With r2SCAN+D3(BJ), we obtain for a Si dopant on an As site (Si_As) (site 1 of 3) in In8N3As5 (Pmm2) (sublattice concentration 1/10) a substitution energy of 1.67 eV.
Calculations on Al substituting for Zn (site 1 of 3) in La2Au3Zn4Ga (P-4m2) (1 in 16) with HSE06 hybrid DFT yield a substitution energy of -0.52 eV.
Calculations on a P dopant on a Se site (P_Se) in TaMo3S7Se (P3m1) (sublattice concentration 1/4) with rVV10 yield a substitution energy of 1.16 eV.
With r2SCAN+D3(BJ)-ATM, we obtain for a Zn dopant on an Al site (Zn_Al) (next to 6 Cu) in TiCu7Al5 (C2) (sublattice concentration 1/10) a substitution energy of 0.52 eV.
With SevenNet-l3i5 (machine-learned potential), we obtain for a Hg dopant on a Cd site (Hg_Cd) in MgCdSi2P4 (I-4) (sublattice concentration 1/4) a substitution energy of 0.60 eV.
With optPBE-vdW, we obtain for a Si dopant on an Al site (Si_Al) in MnAlF5 (Cmcm) (sublattice concentration 1/6) (remark: doubtful: it includes the strain energy of another functional's geometry) a substitution energy of 4.54 eV.
With DFT (PBEsol), we obtain for a Nb dopant on a Ge site (Nb_Ge) in L12 Ni3Ge (sublattice concentration 1/8) a substitution energy of 0.24 eV.
With HSE06 hybrid DFT, we obtain for a W dopant on a Mg site (W_Mg) in zincblende magnesium selenide (sublattice concentration 1/27) a substitution energy of 5.96 eV.
Calculations on a Ru dopant on an Ir site (Ru_Ir) in Ir3In7 (Im-3m) (sublattice concentration 1/12) with HSE06 hybrid DFT (remark: doubtful: it includes the strain energy of another functional's geometry) yield a substitution energy of 1.23 eV.
With HSE06 hybrid DFT, we obtain for an As dopant on a Hg site (As_Hg) in cinnabar-type mercuric oxide (sublattice concentration 1/12) (remark: doubtful: it includes the strain energy of another functional's geometry) a substitution energy of -0.52 eV.
With r2SCAN meta-GGA, we obtain for a vanadium dopant on a Hf site (6-fold site) in Hf3Co4Ge2Si2 (C2/m) (sublattice concentration 1/9) a substitution energy of 1.67 eV.
Calculations on a C dopant on a N site (C_N) (next to 2 Ga and 2 In) in ordered In0.2Ga0.8N (Imm2) (sublattice concentration 1/15) with DFT (PBEsol) yield a substitution energy of 3.33 eV.
Calculations on Rh substituting for Ti in L12 TiIr3 (Pm-3m) (1 in 8) with SevenNet-l3i5 (machine-learned potential) yield a substitution energy of 2.96 eV.
Calculations on Zn substituting for Pd in PdSe2 (Pa-3) (1 in 8) with r2SCAN meta-GGA yield a substitution energy of -0.16 eV.
Calculations on a Pb dopant on a Mg site (Pb_Mg) in MgC2 (magnesium acetylide) (P4_2/mnm) (sublattice concentration 1/16) with r2SCAN+SOC yield a substitution energy of 4.39 eV.
With MACE-MPA-0 (machine-learned potential), we obtain for a Mn dopant on a Cu site (Mn_Cu) (next to 8 Al, 5 Cu and 1 Ni) in CoNi2Cu2Al5 (P4mm) (sublattice concentration 1/8) a substitution energy of -0.32 eV.